[binary-encounter-Bethe (BEB) theory on G0W0 levels//ωB97X-D3(BJ)] gaseous Pd(OH), name: hydroxopalladium (remark: not checked against measurements): total EI cross section (10 eV) = 0.158 Å², total EI cross section (12 eV) = 0.899 Å², total EI cross section (15 eV) = 2.27 Å², total EI cross section (20 eV) = 4.27 Å², total EI cross section (30 eV) = 6.74 Å², total EI cross section (50 eV) = 8.78 Å²
[binary-encounter-Bethe (BEB) theory on G0W0 levels//ωB97X-D3(BJ)] gaseous Al(OMe)2, name: dimethoxoaluminium (remark: not checked against measurements): total EI cross section (10 eV) = 0.212 Å², total EI cross section (12 eV) = 0.752 Å², total EI cross section (15 eV) = 1.99 Å², total EI cross section (20 eV) = 4.68 Å², total EI cross section (30 eV) = 8.59 Å², total EI cross section (50 eV) = 11.9 Å²
[binary-encounter-Bethe (BEB) theory on G0W0 levels//ωB97X-D3(BJ)] gaseous SiClI, name: chloroiodosilylene (remark: not checked against measurements): total EI cross section (10 eV) = 0.106 Å², total EI cross section (12 eV) = 1.20 Å², total EI cross section (15 eV) = 3.40 Å², total EI cross section (20 eV) = 6.64 Å², total EI cross section (30 eV) = 10.4 Å², total EI cross section (50 eV) = 12.5 Å²
[binary-encounter-Bethe (BEB) theory on G0W0 levels//ωB97X-D3(BJ)] gaseous MoClI, name: chloroiodomolybdenum (remark: not checked against measurements): total EI cross section (10 eV) = 0.274 Å², total EI cross section (12 eV) = 1.58 Å², total EI cross section (15 eV) = 4.36 Å², total EI cross section (20 eV) = 8.02 Å², total EI cross section (30 eV) = 12.2 Å², total EI cross section (50 eV) = 14.7 Å²
[binary-encounter-Bethe (BEB) theory on G0W0 levels//ωB97X-D3(BJ)] gaseous Zr(OMe)4(SMe2), name: (dimethyl sulfide)tetramethoxozirconium (remark: not checked against measurements): total EI cross section (10 eV) = 0.240 Å², total EI cross section (12 eV) = 1.91 Å², total EI cross section (15 eV) = 5.12 Å², total EI cross section (20 eV) = 12.9 Å², total EI cross section (30 eV) = 23.9 Å², total EI cross section (50 eV) = 33.2 Å²
[binary-encounter-Bethe (BEB) theory on G0W0 levels//ωB97X-D3(BJ)] gaseous HfCp2H2, name: bis(cyclopentadienyl)dihydridohafnium (remark: not checked against measurements): total EI cross section (10 eV) = 0.701 Å², total EI cross section (12 eV) = 2.83 Å², total EI cross section (15 eV) = 6.44 Å², total EI cross section (20 eV) = 12.9 Å², total EI cross section (30 eV) = 21.9 Å², total EI cross section (50 eV) = 28.7 Å²
[binary-encounter-Bethe (BEB) theory on G0W0 levels//ωB97X-D3(BJ)] gaseous CdMe2, name: dimethylcadmium (remark: not checked against measurements): total EI cross section (10 eV) = 0.158 Å², total EI cross section (12 eV) = 0.669 Å², total EI cross section (15 eV) = 1.91 Å², total EI cross section (20 eV) = 4.40 Å², total EI cross section (30 eV) = 8.11 Å², total EI cross section (50 eV) = 11.0 Å²
[binary-encounter-Bethe (BEB) theory on G0W0 levels//ωB97X-D3(BJ)] gaseous GaCl(OH), name: chloro(hydroxo)gallium (remark: not checked against measurements): total EI cross section (10 eV) = 0.0722 Å², total EI cross section (12 eV) = 0.267 Å², total EI cross section (15 eV) = 1.37 Å², total EI cross section (20 eV) = 3.27 Å², total EI cross section (30 eV) = 5.75 Å², total EI cross section (50 eV) = 7.87 Å²
[binary-encounter-Bethe (BEB) theory on G0W0 levels//ωB97X-D3(BJ)] gaseous GeMe(NMe2), name: (dimethylamido)(methyl)germanium (remark: not checked against measurements): total EI cross section (10 eV) = 0.598 Å², total EI cross section (12 eV) = 1.49 Å², total EI cross section (15 eV) = 3.17 Å², total EI cross section (20 eV) = 6.81 Å², total EI cross section (30 eV) = 11.8 Å², total EI cross section (50 eV) = 15.4 Å²
[binary-encounter-Bethe (BEB) theory on G0W0 levels//ωB97X-D3(BJ)] gaseous SiMe(NCO), name: (isocyanato)(methyl)silicon (remark: not checked against measurements): total EI cross section (10 eV) = 0.229 Å², total EI cross section (12 eV) = 0.662 Å², total EI cross section (15 eV) = 1.74 Å², total EI cross section (20 eV) = 4.15 Å², total EI cross section (30 eV) = 7.69 Å², total EI cross section (50 eV) = 10.6 Å²
[binary-encounter-Bethe (BEB) theory on Hartree-Fock orbitals with an ωB97M-V threshold] gaseous Sc(OEt)3, name: triethoxoscandium (remark: not checked against measurements): total EI cross section (10 eV) = 0.0730 Å², total EI cross section (12 eV) = 0.510 Å², total EI cross section (15 eV) = 2.30 Å², total EI cross section (20 eV) = 7.17 Å², total EI cross section (30 eV) = 14.8 Å², total EI cross section (50 eV) = 21.7 Å²
[binary-encounter-Bethe (BEB) theory on G0W0 levels//ωB97X-D3(BJ)] gaseous AlH2(NMe2), name: (dimethylamido)dihydridoaluminium (remark: not checked against measurements): total EI cross section (10 eV) = 0.183 Å², total EI cross section (12 eV) = 0.635 Å², total EI cross section (15 eV) = 2.03 Å², total EI cross section (20 eV) = 5.01 Å², total EI cross section (30 eV) = 9.06 Å², total EI cross section (50 eV) = 12.0 Å²
[binary-encounter-Bethe (BEB) theory on G0W0 levels//ωB97X-D3(BJ)] gaseous GeMe3(dmae), name: (2-dimethylaminoethoxy)trimethylgermane (remark: not checked against measurements): total EI cross section (10 eV) = 0.259 Å², total EI cross section (12 eV) = 1.23 Å², total EI cross section (15 eV) = 3.90 Å², total EI cross section (20 eV) = 10.5 Å², total EI cross section (30 eV) = 20.1 Å², total EI cross section (50 eV) = 27.8 Å²
[binary-encounter-Bethe (BEB) theory on G0W0 levels//ωB97X-D3(BJ)] gaseous MoHCl3, name: trichlorohydridomolybdenum (remark: not checked against measurements): total EI cross section (10 eV) = 0.0811 Å², total EI cross section (12 eV) = 0.326 Å², total EI cross section (15 eV) = 2.27 Å², total EI cross section (20 eV) = 6.25 Å², total EI cross section (30 eV) = 11.2 Å², total EI cross section (50 eV) = 14.9 Å²
[binary-encounter-Bethe (BEB) theory on Hartree-Fock orbitals with an ωB97M-V threshold] gaseous MoF5(NiPr2), name: (diisopropylamido)pentafluoromolybdenum (remark: not checked against measurements): total EI cross section (10 eV) = 0.00534 Å², total EI cross section (12 eV) = 0.200 Å², total EI cross section (15 eV) = 0.711 Å², total EI cross section (20 eV) = 4.11 Å², total EI cross section (30 eV) = 11.8 Å², total EI cross section (50 eV) = 19.7 Å²
[binary-encounter-Bethe (BEB) theory on Hartree-Fock orbitals with an ωB97M-V threshold] gaseous TaEtCl, name: chloro(ethyl)tantalum (remark: not checked against measurements; a ground state's spin is unsure): total EI cross section (10 eV) = 0.782 Å²